We ran r²SCAN+U on Mn3VO6 in Cmc21 and found that its heat of formation is -2.17 eV per atom.
We ran r²SCAN on Na2O6SiU in P42/m, no. 84 and found that its heat of formation is -2.89 eV per atom.